DFT results

| formula | case | theory | remark | result |
|---|---|---|---|---|
| T-phase (P42/nmc) Hf₀.₅Zr₀.₅O₂ (110) film with 6 layers of metal ions and vacuum on both sides | indexed on a 3.6 × 3.6 × 5.2 Å cell, Hf and Zr in alternate planes, with 1 H2O taken up on each face per 26 Å² cell | LDA on r2SCAN+rVV10 geometries | the same calculation in r2SCAN+rVV10 missed its lab check; the bare film is only metastable; it may have no barrier to the lower form; only metastable | binding energy per adsorbed H₂O relative to the pristine film (negative for favorable binding) -2.456 eV |
| unsupported 6-cation-layer (100) slab cleaved from ferroelectric o-ZrO₂ (Pca21) | polar axis c, with 1 HCl taken up on each face per 26 Å² cell | r2SCAN+rVV10 | not checked against measurements; the bare film is only metastable | binding energy per adsorbed HCl relative to the pristine film (negative for favorable binding) -1.728 eV |
| unsupported 8-cation-layer (101) slab cleaved from ferroelectric o-HfO₂ (Pca21) | polar axis c, with 3 NH3 taken up on each face per 36 Å² cell | r2SCAN on r2SCAN+rVV10 geometries | not checked against measurements; includes the effect of the field from its faces' net charge; the bare film is only metastable; it may have no barrier to the lower form; only metastable | binding energy per adsorbed NH₃ relative to the pristine film (negative for favorable binding) -1.063 eV |